Computed values

[HSE06 hybrid DFT] YSc6InSiN7 (P1, #1), closely spaced impurity pair: calculated largest energy gap near the Fermi level = 0.612 eV, calculated E_gap (HOMO-LUMO) = 0.612 eV
[r2SCAN+D3(BJ)] InAl3P3Sb (R3m), (11-20) surface, 6.1 Å film (remark: doubtful: it includes the strain energy of another functional's geometry): surface formation energy = 0.93 J/m^2
[DFT-LDA] RbNaMg2P2 (P4mm, #99), neutral vacant Na site (Va_{Na}), 24-atom supercell (remark: doubtful: the moment doesn't fit the electron count, so bands are partly filled on this k-mesh): total spin magnetic moment of the cell = 0.610 μ_B, largest on-site spin moment = 0.104 μ_B
[r2SCAN meta-GGA] Fe4Co3 (100) surface (I4/mmm, #139), 4.2 Å thick: surface formation energy = 3.03 J/m^2